crystal & theory & result \\
\hline
InAs/InAlSb (25% In) heterostructure, pseudomorphic on In₀.₈₇₅Al₀.₁₂₅As(001) & HSE06+SOC & CBM of the second layer relative to the first layer 1.28 eV; VBM of the first layer relative to the second layer -0.445 eV; theoretical band gap Eg of the first layer 0.308 eV; theoretical band gap Eg of the second layer 1.14 eV \\
Cmcm NaAlF4(010) on P42/mnm MgF2(110) & r2SCAN+rVV10 with HSE06 band edges & VBM of the film relative to the substrate 1.25 eV; CBM of the film relative to the substrate 0.914 eV \\